Computed values

Calculations on the reaction CH3C* → CH3* + C* on Mo(110) with optB88-vdW//rev-vdW-DF2 (remark: the same calculation in rev-vdW-DF2 missed its lab check) yield an activation barrier from the adsorbed reactant of 1.51 eV. With rev-vdW-DF2, we obtain for the O-transfer step from adsorbed CH3C(O)O to the Ir(111) surface, CH3C(O)O* → CH3CO* + O* (remark: this method missed its lab check) an activation barrier from the adsorbed reactant of 1.36 eV. Calculations on the reaction CHNH2* → CNH2* + H* on Ru(10-11) with r2SCAN+rVV10//rev-vdW-DF2 (remark: the same calculation in rev-vdW-DF2 missed its lab check) yield an activation barrier from the adsorbed reactant of 0.34 eV. With optB88-vdW//rev-vdW-DF2, we obtain for the reaction Al(CH3)Cl* → AlCl* + CH3* on Al/Sc-terminated Al3Sc(111) (remark: the same calculation in rev-vdW-DF2 missed its lab check) an activation barrier from the adsorbed reactant of 1.16 eV. Calculations on the cyclo[CH(SiCl)CHCHCHCH](ad) → C5H5(ad) + SiCl(ad) step on the Si termination of C49-TiSi2(021) (unit cell with a < c < b) with rev-vdW-DF2 (remark: this method missed its lab check) yield an activation barrier from the adsorbed reactant of 0.65 eV. With rev-vdW-DF2, we obtain for the reaction CHCH(C)O* → CHCHO* + C* on Rh(211) (remark: this method missed its lab check) an activation barrier from the adsorbed reactant of 0.43 eV. Calculations on iodine transfer from adsorbed SiI2N(CH3)2 to the Si-terminated (10-11) surface of hexagonal MoSi2 to form adsorbed SiIN(CH3)2 with r2SCAN+rVV10//rev-vdW-DF2 (remark: the same calculation in rev-vdW-DF2 missed its lab check) yield an activation barrier from the adsorbed reactant of 0.03 eV. Calculations on the reaction Al(CH3O)I* → AlI* + CH3O* on Al-terminated Al3Ta(110) with r2SCAN+rVV10//rev-vdW-DF2 (remark: the same calculation in rev-vdW-DF2 missed its lab check; the saddle has no imaginary mode on a rigid slab; the top lies below the separated reactants or products) yield an activation barrier from the adsorbed reactant of 0.76 eV.